{"compound": "Fe3Pt6Mn2Ni", "space_group": "C2/m", "method": "DFT (r2SCAN)", "remark": "not the ground state", "Poisson's ratio (Hill average)": 0.321, "longitudinal speed of sound in a polycrystal [km/s]": 4.634, "transverse speed of sound in a polycrystal [km/s]": 2.379, "elastic Debye temperature [K]": 327.5}
{"compound": "InAl₅Se₅S", "space_group": "No. 8", "method": "r²SCAN-L", "remark": "doubtful", "mean electron mass [electron masses]": 0.49}
{"compound": "InSeS", "space_group": "Cm", "method": "MACE-MPA-0+D3(BJ) (machine-learned potential)", "shear modulus (Hill average) [GPa]": 13.08, "Young's modulus (Hill average) [GPa]": 34.30, "Poisson's ratio (Hill average)": 0.311}
{"compound": "Y2CoNi4Ge3", "space_group": "P-4m2", "system": "Al substituting for Ge (5-fold site), 1 in 9", "method": "DFT (r2SCAN)", "lattice constant a [Å]": 3.992, "lattice constant c [Å]": 9.737, "mean distance from the doped site to its 5 nearest neighbours [Å]": 2.386, "change in volume per atom [%]": 0.279}
{"compound": "MgBeSn₂P₄", "space_group": "No. 82", "system": "substitutional In impurity at the Mg site, 1 of 4 replaced", "method": "PET-MAD-S 1.6 (machine-learned potential)", "substitution energy [eV]": 0.75}
{"compound": "Mg₄Pt₂Ga₃ (110) surface", "space_group": "No. 12", "system": "8.1 Å thick", "method": "EV93", "work function [eV]": 3.34}
{"compound": "Ni₂AgAl₃ (110) surface", "space_group": "No. 123", "system": "8.1 Å thick", "method": "DFT (PBEsol)", "surface energy [J/m²]": 1.53}
{"compound": "Li₄HF₃", "space_group": "No. 221", "system": "substitutional O impurity at the F site, 1 of 12 replaced", "method": "B3PW91", "net spin moment of the cell [μB]": 1}
{"compound": "YCd2SbO6", "space_group": "R3", "system": "Mo substituting for Sb, 1 in 4", "method": "r²SCAN+D3(BJ)-ATM", "net spin moment of the cell [μB]": 0.984, "largest spin moment on one atom [μB]": 0.613}
{"compound": "Zr₃S₃Se₂Te", "space_group": "No. 156", "system": "substitutional Ta impurity at the Zr site (next to 6 S), 1 of 12 replaced", "method": "DFT (LDA)", "remark": "doubtful: it includes the strain energy of another functional's geometry", "substitution energy [eV]": 2.05}
{"compound": "Na₂AgAuPb₂Se₄", "space_group": "No. 2", "method": "rSCAN", "remark": "doubtful: it includes the strain energy of another functional's geometry", "energy of formation [eV per atom]": -0.65}
{"compound": "PdAgF₄", "space_group": "No. 14", "method": "r²SCAN-L", "density of states within about 0.4 eV of the Fermi level [states/eV per atom]": 0.402}